With HISS, we obtain for an O vacancy with added N near the interface of amorphous Al2O3 on bixbyite In2O3(001) (1.9 Å into the amorphous Al2O3 from interface 1) (remark: one site in one model; the same calculation in HSE06 missed its lab check) a (+3/+2) charge-transition level measured from the valence-band top of bixbyite In2O3 of 1.53 eV and a (+2/+1) charge-transition level measured from the valence-band top of bixbyite In2O3 of 2.34 eV.